| Formula | Space group | Case | Functional | Result | expt. |
|---|---|---|---|---|---|
| CoZnGa2 | P4_2nm, tetragonal | - | PBE | density 6.88 g/cm³; energy above competing phases 26 meV/atom; cohesive energy 3.05 eV/atom; states at Fermi level 0.11 per eV per atom | - |
| Ta2ZnAl3 | R-3m, rhombohedral | - | r2SCAN | density 9.27 g/cm³; cohesive energy 5.01 eV/atom; states at Fermi level 0.258 per eV per atom | - |
| LuMgNi2P2 | P6_3/mmc, hexagonal | - | r2SCAN | density 6.95 g/cm³; energy above competing phases 2 meV/atom; cohesive energy 4.68 eV/atom; states at Fermi level 0.36 per eV per atom | - |
| LaRhSiH | P4/nmm, tetragonal | - | r2SCAN | density 6.66 g/cm³; energy above competing phases -21 meV/atom; cohesive energy 5.10 eV/atom; states at Fermi level 0.42 per eV per atom | - |
| Ir9Si | P4/m | - | r2SCAN | density 20.81 g/cm³; energy above competing phases 124 meV/atom; cohesive energy 6.92 eV/atom; states at Fermi level 0.83 per eV per atom | - |
| HfVF8 | C2/c, monoclinic | - | r²SCAN+rVV10 | density 4.68 g/cm³; energy above competing phases 48 meV/atom; cohesive energy 5.45 eV/atom | - |
| Ba3Au | R-3 | - | r2SCAN | density 4.56 g/cm³; cohesive energy 2.81 eV/atom; states at Fermi level 1.081 per eV per atom | - |
| VOF2·H2O | Imm2, orthorhombic | - | r²SCAN+rVV10 | density 2.67 g/cm³; cohesive energy 4.57 eV/atom | - |
| CdCr2Se4 | P63mc | - | r2SCAN | density 5.69 g/cm³; cohesive energy 3.37 eV/atom | CdCr2Se4 (spinel, Fd-3m): density = 5.68 g/cm³ |
| ScOBr | Pmmn, orthorhombic | - | PBE | density 3.36 g/cm³; energy above competing phases -40 meV/atom; cohesive energy 5.66 eV/atom | - |
| K3Mo2Cl9 | P6_3/m, hexagonal | - | r²SCAN+rVV10 | density 2.93 g/cm³; energy above competing phases -13 meV/atom; cohesive energy 3.65 eV/atom | - |
| CsTiTe2 | R-3m, rhombohedral | spin polarization neglected | r2SCAN | density 5.52 g/cm³; cohesive energy 3.43 eV/atom; states at Fermi level 1.141 per eV per atom | - |
| CsNa2Cu2Cl7 | P2/c, monoclinic | - | r²SCAN+rVV10 | density 3.19 g/cm³; energy above competing phases 62 meV/atom; cohesive energy 3.18 eV/atom | - |
| OsNF5 | P-1, triclinic | - | r2SCAN | density 4.84 g/cm³; cohesive energy 4.07 eV/atom | - |
| CsCl | F-43m | - | PBE | density 2.34 g/cm³; energy above competing phases 84 meV/atom; cohesive energy 3.00 eV/atom | CsCl (Pm-3m): cohesive energy = 151.3 kcal/mol, or 3.281 eV per atom; CsCl (cubic, Pm-3m): density = 3.97 g/cm³ |
| LaScMoO6 | P21212 | - | r²SCAN+rVV10 | density 5.35 g/cm³; energy above competing phases 33 meV/atom; cohesive energy 6.68 eV/atom | - |
| Cu2O | Pn-3m | - | r2SCAN | density 6.21 g/cm³; cohesive energy 4.03 eV/atom | density = 6.1 g/cm³ (Cu2O type, 293 K, X-ray density), cohesive energy = 3.7721 eV per atom (0 K) |
| CaMn2SnBi | P3m1 | - | r2SCAN | density 5.84 g/cm³; energy above competing phases 133 meV/atom; cohesive energy 3.10 eV/atom; states at Fermi level 0.38 per eV per atom | - |
| VMoCr2Ge | Amm2 | - | r2SCAN | density 7.97 g/cm³; energy above competing phases 122 meV/atom; cohesive energy 4.31 eV/atom; states at Fermi level 0.64 per eV per atom | - |
| Na2La2SnSe5 | C2/m | - | r²SCAN+rVV10 | density 4.99 g/cm³; energy above competing phases 19 meV/atom; cohesive energy 4.46 eV/atom | - |
| BaSn4Te5 | R-3m, rhombohedral | - | r2SCAN | density 5.99 g/cm³; cohesive energy 3.24 eV/atom | - |
| α-MgH2 | P42/mnm | - | r2SCAN | density 1.45 g/cm³; energy above competing phases -265 meV/atom; cohesive energy 2.39 eV/atom | density = 1.419 g/cm³ (rutile, X-ray), cohesive energy = 658.3 kJ/mol (298 K) |
| Na4(BO3)Cl | R3m, rhombohedral | - | PBE | density 1.81 g/cm³; cohesive energy 4.18 eV/atom | - |
| Na4AgHgF8 | I4/mmm, tetragonal | - | r2SCAN | density 4.72 g/cm³; energy above competing phases 100 meV/atom; cohesive energy 3.27 eV/atom | - |
| ZnCoGeS4 | I-42m | - | r2SCAN | density 3.76 g/cm³; energy above competing phases 27 meV/atom; cohesive energy 3.71 eV/atom | - |
| NiFeReO6 | P4_2nm, tetragonal | - | r²SCAN+U | density 6.94 g/cm³ | - |
| TlMnCl3 | Pnma, orthorhombic | - | r²SCAN+U+rVV10 | density 4.93 g/cm³; energy above competing phases -23 meV/atom | TlMnCl3 (phase not stated): density = 4.74 g/cm³ (297 K, immersion in n-dodecane) |
| HoMgHO2 | R3m, rhombohedral | - | r2SCAN | density 5.84 g/cm³; energy above competing phases 158 meV/atom | - |
| Cd2AsCl | P-4m2, tetragonal | - | r²SCAN+rVV10 | density 4.97 g/cm³; energy above competing phases 57 meV/atom; cohesive energy 2.33 eV/atom | - |
| BiFeO3 | P41 | - | r²SCAN+U | density 7.65 g/cm³; energy above competing phases 9 meV/atom | BiFeO3 (R3c): density = 8.4 g/cm³ |
| zincblende CdTe | - | - | r²SCAN+D3 | density 5.75 g/cm³ | density = 5.87 g/cm³ (cubic, 300 K) |
| EuSO4 | R3m, rhombohedral | - | r²SCAN+rVV10 | density 5.21 g/cm³; energy above competing phases 99 meV/atom; cohesive energy 5.13 eV/atom | EuSO4 (BaSO4 type, Pnma): density = 5.409 g/cm³ (X-ray diffraction) |